Simulation summary

Crystal & Case & Theory & Remark & Distance from the Cl atom to its nearest neighbour, Hf (charge +1) [Å] \\
\hline
1T-hafnium disulfide & chlorine at an interstitial site & HSE06 & the guest may have taken a host atom's site & 2.61 \\